Computed values

tetragonal gadolinium oxide bromide in P4/nmm, tetragonal, at 300 K; r2SCAN+rVV10; median mean free path of heat carriers 21 nm; v_median of heat-carrying phonons 2.4 km s⁻¹; median lifetime of the phonons responsible for heat conduction 8.6 ps
SrZrGeO5 in C2/c, at 300 K; r2SCAN; median mean free path of heat carriers 3.6 nm; v_median of heat-carrying phonons 2.7 km s⁻¹; median lifetime of the phonons responsible for heat conduction 1.5 ps